Computed values

We ran PBEsol+SOC on Pr2Zr2O5S2 [I4/mmm] and found that its largest spin moment on one atom is 1.853 μB and its largest orbital moment on one atom, in size is 1.658 μB.